Simulation summary

| Formula | Case | Method | Remark | Result |
|---|---|---|---|---|
| amorphous InGaZnO4 of low density (4.75 g/cm³) | O atom (bonded to 1 Ga and 2 Zn; 3.75 Å from the defect) at an O vacancy holding two H (charge +2; as one H on metal and a hydroxyl; the missing O was bonded to 1 Ga and 2 Zn; nearest metals Ga at 1.8 Å, Zn at 2.5 Å, Zn at 2.8 Å, In at 3.1 Å and Ga at 3.7 Å) | LAK on r²SCAN geometries | such values missed their lab check; a learned potential made the glass | C_Q(¹⁷O) 4.07 MHz |
| CO adsorbed on the amorphous SiO₂ surface carrying 4.1 OH per square nanometre | molecular adsorption, coverage 0.69 nm⁻² | r²SCAN+rVV10 | one small patch, and a learned potential made the glass; the surface is metastable, as it has a lower form | d_min(C_ads···H_surf), nonbonded 2.10 Å; largest adsorption-induced change in C-O bond length -0.003 Å |